Calculated properties

Compound; Symmetry; System; Functional; Remark; Result
AlB2-type niobium diboride; -; substitutional Al on the B site, 2.78% Al-doped; DFT-HSE06; -; density of states within about 0.4 eV of the Fermi level 0.286 states/eV per atom
Zr6C2N; P-31m; Nb substituting for Zr, 1 in 18; GAM; doubtful: the cells may differ in a second way, such as a distortion that only some of them made, so their differences needn't come from the stated change; density of states within about 0.4 eV of the Fermi level 0.756 states/eV per atom
rhombohedral lanthanum titanium trioxide; R3̄c; substitutional Cl on the O site, 1-in-18 replacement; MS1; -; density of states within about 0.4 eV of the Fermi level 0.512 states/eV per atom
hexagonal TaZn₂; P6₃/mmc; substitutional Ga on the Zn site (6-fold site), 4.17% Ga-doped; DFT-r2SCAN; doubtful: the average over energy may be far from the value at the Fermi level itself, and can even change the other way; density of states within about 0.4 eV of the Fermi level 0.458 states/eV per atom
cubic CaF₆Tc; Fm3̄m; neutral Ca vacancy, 32-atom simulation cell; rev-vdW-DF2; doubtful: the average over energy may be far from the value at the Fermi level itself, and can even change the other way; density of states within about 0.4 eV of the Fermi level 1.046 states/eV per atom
rhombohedral GaIn₃PSb₃; R3m; substitutional Se on the P site, 1-in-4 replacement; mBEEF; -; density of states within about 0.4 eV of the Fermi level 0.120 states/eV per atom
Hf3ZnO; Cmcm; -; MVS; -; density of states within about 0.4 eV of the Fermi level 0.472 states/eV per atom
AuCu2In; I-4m2; Ag substituting for Au, 1 in 9; DFT-r2SCAN; -; density of states within about 0.4 eV of the Fermi level 0.279 states/eV per atom
Pt3ZnPbSb; Amm2; -; HSE12+SOC; -; "density of states within about 0.4 eV of the Fermi level 0.266 states/eV per atom; energy of mixing from Pt3ZnSb2 and Pt3ZnPb2 in the Cmcm structure -0.059 meV/atom"
La3PSe2; C2/m; -; mBEEF; -; density of states within about 0.4 eV of the Fermi level 0.496 states/eV per atom
hexagonal titanium monosulfide; P6₃/mmc; substitutional Br on the S site, 1-in-18 replacement; r2SCAN+SOC; -; density of states within about 0.4 eV of the Fermi level 0.630 states/eV per atom
tetragonal B₂Cr₃; P4/mbm; neutral Cr-on-B antisite defect, 30-atom simulation cell; MVS; -; density of states within about 0.4 eV of the Fermi level 0.761 states/eV per atom